DFT results

With r²SCAN, we obtain for a Ga atom (neighbours O at 1.84, 1.85 and 1.90 Å; H at 1.53 Å; nearest metal Ga at 2.83 Å; 1.53 Å from the defect) at an O vacancy holding one H (charge -1; as H on metal; the missing O was bonded to 3 Ga; nearest metals Ga at 1.6 Å, Ga at 1.8 Å, Ga at 2.1 Å, Ga at 3.4 Å and Ga at 3.6 Å) in amorphous In-Ga-Zn oxide (In:Ga:Zn = 1:3:2) (remark: such values missed their lab check; a learned potential made the glass; metals trap two of the electrons, and in HSE06 such forms are almost never as stable as charge +1) a ⁷¹Ga C_Q of -29.7 MHz and an asymmetry parameter η of the electric field gradient tensor of 0.70.